Computed values

When an O atom (bonded to 3 In; 3.19 Å from the defect) at an O vacancy holding one H (charge +1; as H on metal; the missing O was bonded to 3 In and 1 Ga; nearest metals In at 2.0 Å, In at 2.1 Å, Ga at 2.4 Å, In at 2.6 Å and In at 3.8 Å) in amorphous oxide of In and Ga in the atomic ratio 1:1 is calculated with LAK on r²SCAN geometries (remark: such values missed their lab check; a learned potential made the glass), the quadrupole coupling C_Q of ¹⁷O is 4.42 MHz.
We ran HSE06 on r²SCAN geometries on an O atom (bonded to 1 In, 1 Ga and 1 Zn; 3.13 Å from the defect) at an O vacancy holding two H (charge +2; as one H on metal and a hydroxyl; the missing O was bonded to 3 Ga; nearest metals Ga at 1.5 Å, Zn at 2.9 Å, Ga at 3.0 Å, Ga at 3.0 Å and Ga at 3.0 Å) in In-Ga-Zn oxide (amorphous, 1:4:1 metal atomic ratio) (remark: such values missed their lab check; a learned potential made the glass; includes a lasting rearrangement of the glass) and found that its quadrupole coupling C_Q of ¹⁷O is 5.41 MHz.